Computed values

Calculations on atomic F adsorbed on Si(100)-(2×1), with one NH2 and one H on each dimer, and every NH2 on the same side of the row (coverage 0.85 per nm²) with r²SCAN+rVV10 (remark: a bond of the surface opens) yield a shortest bond length between an F atom of the adsorbate and an Si atom of the surface of 1.62 angstrom. Calculations on atomic F adsorbed on dried amorphous SiO2, with strained, exposed Si and 1.4 free OH per nm² (surface coverage 0.69 /nm²) with r²SCAN+rVV10 (remark: one small patch, and a learned potential made the glass; the surface is metastable, as it has a lower form) yield a shortest bond length between an F atom of the adsorbate and an Si atom of the surface of 1.58 angstrom.